r²SCAN+rVV10 predicts that a Cl atom (in Cl5Ga2; bonded to 2 Ga) of the adsorbed product of the step O-H* + Ga2Cl6 → O-Ga2Cl5* + HCl on hydroxylated α-Al<sub>2</sub>O<sub>3</sub>(0001) termination with 15.3 μ-OH/nm² (areal coverage of 0.73 per square nanometer) (remark: the product may have lower forms) has a shortest Cl–Ga bond length of 2.29 Å, a longest Cl–Ga bond of 2.46 Å and a z coordinate relative to the highest non-hydrogen atom of the slab without adsorbate of 2.7 Å.